According to r²SCAN molecular dynamics, the recoil ejection of SiHBr from the surface of p(2×2)-reconstructed Si(100) slab (initially adsorbate-free, tilted dimers) with HBr added at an areal density of 5.1 nm⁻² (SiHBr group with 2 Si–Si bonds to the solid and its Si at 2.12 Å below the outermost atom, launched as a whole with 10.37 eV along the outward normal, 1.18 nm² surface cell, T = 0 K, single trajectory) has a restoring force on SiHBr at 13.53 fs of 3.01 eV/Å, a restoring force on SiHBr at 26.5 fs of 3.61 eV/Å, a restoring force on SiHBr at 39.7 fs of 3.52 eV/Å, a restoring force on SiHBr at 57.3 fs of 2.87 eV/Å, a restoring force on SiHBr at 74.9 fs of 1.95 eV/Å and a restoring force on SiHBr at 96.9 fs of 0.96 eV/Å.